Simulation summary

We ran r2SCAN+rVV10 on HfZr2Ti2N5 (space group Immm) (remark: doubtful: it includes the strain energy of another functional's geometry) and found that its mixing energy relative to HfZr<sub>4</sub>N<sub>5</sub> and HfTi<sub>4</sub>N<sub>5</sub> in the Immm structure is 34.79 meV per atom.